First-principles data

1. Pt3 Si1 [Immm]: r²SCAN D_calc 15.86 g/cm3, decomposition energy (negative if stable) 44 meV atom⁻¹, crystal binding energy relative to isolated atoms 5.97 eV atom⁻¹, density of states at the Fermi level 0.40 per eV per atom; vs measured: Pt3 Si1 (phase not stated): density = 17.549 g/cm³ (X-ray)
2. Mg2 Na3 O6 Sb1 [C2/m]: r²SCAN D_calc 4.23 g/cm3, decomposition energy (negative if stable) -39 meV atom⁻¹, crystal binding energy relative to isolated atoms 4.44 eV atom⁻¹
3. Bi1 Fe1 O4 [Pnc2]: r²SCAN+U D_calc 7.63 g/cm3, decomposition energy (negative if stable) 49 meV atom⁻¹
4. SrLaN3 [Cmcm]: r²SCAN D_calc 5.17 g/cm3, decomposition energy (negative if stable) 108 meV atom⁻¹, crystal binding energy relative to isolated atoms 4.92 eV atom⁻¹
5. CsC8 [P6/mmm]: r²SCAN+rVV10 D_calc 3.00 g/cm3, decomposition energy (negative if stable) 5 meV atom⁻¹, crystal binding energy relative to isolated atoms 7.02 eV atom⁻¹, density of states at the Fermi level 0.21 per eV per atom
6. Li2 Nb1 O6 Ta1 [R3]: r²SCAN D_calc 6.05 g/cm3, decomposition energy (negative if stable) 2 meV atom⁻¹, crystal binding energy relative to isolated atoms 6.33 eV atom⁻¹
7. Se14 Ta10 Te5 [R3]: r²SCAN+rVV10 D_calc 8.84 g/cm3, decomposition energy (negative if stable) 12 meV atom⁻¹, crystal binding energy relative to isolated atoms 5.40 eV atom⁻¹, density of states at the Fermi level 0.25 per eV per atom
8. In1 Li1 S1 Se1 [Pna2_1]: r²SCAN+rVV10 D_calc 3.99 g/cm3, decomposition energy (negative if stable) 1 meV atom⁻¹, crystal binding energy relative to isolated atoms 3.59 eV atom⁻¹